Calculated properties

MoIrCo [P21/m] / r2SCAN / density of states within about 0.2 eV of the Fermi level 0.830 states/eV per atom / shear modulus (Hill average) 147.5 GPa / Young's modulus (Hill average) 382.3 GPa / Poisson's ratio (Hill average) 0.296 / longitudinal speed of sound in a polycrystal 5.924 km/s / transverse speed of sound in a polycrystal 3.189 km/s